{"compound": "intermetallic Sr3Al2", "space_group": "Cmmm", "method": "r²SCAN", "worst-axis resistivity scaling figure of merit ρ_0 × λ [×10⁻¹⁶ Ω m²]": 38.5, "spin polarization of the current [%]": -13}
{"compound": "ordered YTe0.75S0.25", "space_group": "R-3m", "method": "r²SCAN+rVV10", "worst-axis resistivity scaling figure of merit ρ_0 × λ [×10⁻¹⁶ Ω m²]": 49.0}
{"compound": "intermetallic Pd4Pt4Bi", "space_group": "I4/mmm", "method": "r²SCAN", "worst-axis resistivity scaling figure of merit ρ_0 × λ [×10⁻¹⁶ Ω m²]": 10.6}
{"compound": "intermetallic Mn2Cu", "space_group": "P-1", "method": "r²SCAN", "worst-axis resistivity scaling figure of merit ρ_0 × λ [×10⁻¹⁶ Ω m²]": 43.9}
{"compound": "intermetallic MgFeZn", "space_group": "Imma", "method": "r²SCAN", "worst-axis resistivity scaling figure of merit ρ_0 × λ [×10⁻¹⁶ Ω m²]": 34.6}
{"compound": "GdYAl6", "space_group": "P-6m2", "method": "r²SCAN", "worst-axis resistivity scaling figure of merit ρ_0 × λ [×10⁻¹⁶ Ω m²]": 37.4}
{"compound": "Ta4BAs", "space_group": "P4/mcc", "method": "r²SCAN", "worst-axis resistivity scaling figure of merit ρ_0 × λ [×10⁻¹⁶ Ω m²]": 21.2}
{"compound": "LaRhAg", "space_group": "Pmma", "method": "r²SCAN", "worst-axis resistivity scaling figure of merit ρ_0 × λ [×10⁻¹⁶ Ω m²]": 24.2}
{"compound": "intermetallic TaRuPt2", "space_group": "P4/mmm", "method": "r²SCAN", "worst-axis resistivity scaling figure of merit ρ_0 × λ [×10⁻¹⁶ Ω m²]": 14.9}
{"compound": "intermetallic CaAgAu2", "space_group": "Pmmn", "method": "r²SCAN", "worst-axis resistivity scaling figure of merit ρ_0 × λ [×10⁻¹⁶ Ω m²]": 17.0}
{"compound": "Ni6AlSi", "space_group": "P4/mmm", "method": "r²SCAN", "worst-axis resistivity scaling figure of merit ρ_0 × λ [×10⁻¹⁶ Ω m²]": 15.9, "spin polarization of the current [%]": -3}
{"compound": "Bi2SbSe4", "space_group": "C2/m", "method": "r²SCAN+rVV10", "worst-axis resistivity scaling figure of merit ρ_0 × λ [×10⁻¹⁶ Ω m²]": 119}
{"compound": "nickel tin telluride (Ni5SnTe2)", "space_group": "I4/mmm", "method": "r²SCAN+rVV10", "worst-axis resistivity scaling figure of merit ρ_0 × λ [×10⁻¹⁶ Ω m²]": 172}
{"compound": "tantalum niobium boride (Ta3Nb2B6)", "space_group": "Cmmm", "method": "r²SCAN", "worst-axis resistivity scaling figure of merit ρ_0 × λ [×10⁻¹⁶ Ω m²]": 14.4}
{"compound": "Ti2AlSn", "space_group": "P4/mmm", "method": "r²SCAN", "worst-axis resistivity scaling figure of merit ρ_0 × λ [×10⁻¹⁶ Ω m²]": 16.6}
{"compound": "intermetallic Y3MgZn", "space_group": "Cmcm", "method": "r²SCAN", "worst-axis resistivity scaling figure of merit ρ_0 × λ [×10⁻¹⁶ Ω m²]": 36.6}
{"compound": "intermetallic Ca2Sn2Bi", "space_group": "P4/mbm", "method": "r²SCAN+rVV10", "worst-axis resistivity scaling figure of merit ρ_0 × λ [×10⁻¹⁶ Ω m²]": 38.9}
{"compound": "lanthanum gold zinc germanide (LaAu2ZnGe)", "space_group": "I-4m2", "method": "r²SCAN", "worst-axis resistivity scaling figure of merit ρ_0 × λ [×10⁻¹⁶ Ω m²]": 24.5}
{"compound": "lanthanum zinc germanide (La2Zn2Ge3)", "space_group": "Cmcm", "method": "r²SCAN", "worst-axis resistivity scaling figure of merit ρ_0 × λ [×10⁻¹⁶ Ω m²]": 30.2}
{"compound": "intermetallic BaPd2Zn9", "space_group": "I4_1/amd", "method": "r²SCAN", "worst-axis resistivity scaling figure of merit ρ_0 × λ [×10⁻¹⁶ Ω m²]": 18.2}
{"compound": "cobalt boride (Co3B)", "space_group": "Cmcm", "method": "r²SCAN", "worst-axis resistivity scaling figure of merit ρ_0 × λ [×10⁻¹⁶ Ω m²]": 12.1, "spin polarization of the current [%]": 54}
{"compound": "MgCu3Al9", "space_group": "C2/m", "method": "r²SCAN", "worst-axis resistivity scaling figure of merit ρ_0 × λ [×10⁻¹⁶ Ω m²]": 15.1}
{"compound": "lanthanum copper silicide (LaCuSi)", "space_group": "I4_1md", "method": "r²SCAN", "worst-axis resistivity scaling figure of merit ρ_0 × λ [×10⁻¹⁶ Ω m²]": 29.3}
{"compound": "zirconium gold arsenide (Zr4AuAs)", "space_group": "P4/mcc", "method": "r²SCAN", "worst-axis resistivity scaling figure of merit ρ_0 × λ [×10⁻¹⁶ Ω m²]": 22.5}